Simulation summary

Calculations on SrBiO₂Cl(010) surface in P2₁/m (8.4 Å film) with TM yield an ionization potential of 5.5 eV. With DFT (LDA), we obtain for the (100) surface of Ba4SbTe2Br in I4/mmm (10.3 Å film) an electron affinity of 2.8 eV.